Q: What does r²SCAN+U give for RbNiAsO4 (space group R-3)?
A: The shear modulus μ is 27 GPa and the E-modulus is 71 GPa.

Task: estimate the r²SCAN+U result for MgV4O10 (magnesium vanadium oxide) (space group P-1).
Answer: shear modulus μ 51 GPa and E-modulus 125 GPa